First-principles data

formula & space group & functional & result \\
\hline
SrTbAuTe3 & Cmcm & r2SCAN+rVV10 & nearest neighbours (Au–Te) 2.75 Å; nearest neighbours (Tb–Te) 3.10 Å; nearest neighbours (Sr–Te) 3.37 Å \\
La2RhPt3Si4 & P-4m2 & DFT (r2SCAN) & nearest neighbours (Pt–Si) 2.45 Å; nearest neighbours (Rh–Si) 2.48 Å; nearest neighbours (La–Si) 3.24 Å \\
tetragonal CaMnGa3 & I-4m2 & DFT (r2SCAN) & nearest neighbours (Ga–Ga) 2.49 Å; nearest neighbours (Mn–Ga) 2.58 Å; nearest neighbours (Ca–Ga) 3.20 Å \\
Sr2IrSbN & P4/mmm & r2SCAN+rVV10 & nearest neighbours (Ir–N) 1.85 Å; nearest neighbours (Sr–N) 2.85 Å; nearest neighbours (Sr–Sb) 3.40 Å \\
tetragonal Sr6AgAl & I4/mmm & DFT (r2SCAN) & nearest neighbours (Sr–Ag) 3.42 Å; nearest neighbours (Sr–Al) 3.42 Å; nearest neighbours (Sr–Sr) 3.72 Å \\
Pd2Ag3Au4 & C2/m & DFT (r2SCAN) & nearest neighbours (Ag–Au) 2.85 Å; nearest neighbours (Pd–Au) 2.86 Å \\
La2Ir3PtSn4 & P-4m2 & DFT (r2SCAN) & nearest neighbours (Ir–Sn) 2.58 Å; nearest neighbours (Pt–Sn) 2.67 Å; nearest neighbours (La–Ir) 3.42 Å \\
AgMnO3 & Im-3 & r2SCAN+U & nearest neighbours (Mn–O) 1.96 Å; nearest neighbours (Ag–O) 2.02 Å \\